DFT results

PBEsol gives the intermetallic IrCo2NiGa4(10-10) surface [No. 166] (5.9 Å thick) an electron work function of 4.61 eV.